Calculated properties

tetragonal Al4Co2TaTi [#99], Hf substitutional on Ta, 1-in-4 replacement; rev-vdW-DF2 (remark: doubtful: it includes the strain energy of another functional's geometry); substitution energy: -0.45 eV
SrRuCoAs2 [I-4m2], Ba substituting for Sr, 1 in 5; MACE-MPA-0 (machine-learned potential); substitution energy: 0.17 eV
beta-CuB4O7, Si substitutional on B (site 2 of 2), 1-in-16 replacement; DFT-PBEsol; substitution energy: -0.43 eV
Heusler Co2FeGe, Pd substitutional on Fe, 1-in-8 replacement; DFT-r2SCAN; substitution energy: 1.13 eV
rhombohedral RuLaBa2O6 [#148], vanadium substitutional on Ru, 1-in-4 replacement; DFT-r2SCAN (remark: not the ground state); substitution energy: -4.40 eV
Pd2Ag5 [C2/m], Pb substituting for Ag (site 1 of 3), 1 in 20; DFT-r2SCAN; substitution energy: 0.10 eV
monoclinic WNiO4, Ru substitutional on Ni, 1-in-4 replacement; r²SCAN+rVV10 (remark: not the ground state); substitution energy: 1.77 eV
Ti2Hf2MoC5 [R-3m], Zr substituting for Hf, 1 in 8; DFT-r2SCAN; substitution energy: 0.21 eV
trigonal GaBP2 [#156], Si substitutional on B (site 2 of 2), 1-in-8 replacement; MS0 (remark: doubtful: it includes the strain energy of another functional's geometry); substitution energy: 0.78 eV
BaGe7P12 [R-3], As substituting for P (site 1 of 2), 1 in 24; MACE-MPA-0+D3(BJ) (machine-learned potential); substitution energy: 0.09 eV
trigonal NbHf3S8 [#164], Br substitutional on S (site 3 of 4), 1-in-24 replacement; vdW-DF3-opt2 (remark: doubtful: it includes the strain energy of another functional's geometry); substitution energy: 0.20 eV
ZrMoAl6 [P4/mmm], Y substituting for Zr, 1 in 4; DFT-r2SCAN; substitution energy: 1.13 eV
LiNbO2 [P63/mmc], Ni substituting for Li, 1 in 8; DFT-r2SCAN; substitution energy: 4.77 eV
monoclinic BiLaLi2Se4 [#10], P substitutional on Se (next to 2 Bi, 1 La and 3 Li), 1-in-16 replacement; r²SCAN+D3(BJ); substitution energy: 2.48 eV
Hf4Mn [I4/m], Zr substituting for Hf, 1 in 20; r²SCAN-L; substitution energy: 0.05 eV
kotulskite (PdTe), Mg substitutional on Pd, 1-in-16 replacement; DFT-r2SCAN; substitution energy: -0.76 eV